Calculated properties

Compound & Symmetry & Case & Functional & Atomic volume [Å3/atom] \\
\hline
NbOTe & Pmn21 & - & PBEsol & 17.6 \\
cubic Ge$_7$C & #215 & +1.5% biaxial strain in the (001) plane & GFN1-xTB (tight binding) & 21.6 \\
tetragonal SnBi$_2$Te$_4$ & #119 & - & PBEsol & 34.0 \\
monoclinic Ta$_2$WC$_3$ & #12 & +0.5% biaxial strain in the (001) plane & PBEsol & 10.8 \\
Pb2ZrTiO6 & P4mm & - & PET-OMAD-S+D3(BJ) (machine-learned potential) & 13.1 \\
MgGeSi2N4 & I-4 & - & r2SCAN & 11.4 \\
Rh2CoPtAl4 & P4/mmm & - & MACE-MPA-0 (machine-learned potential) & 13.3 \\
Pr2TiCoO6 & Fm-3m & - & PBEsol & 11.0 \\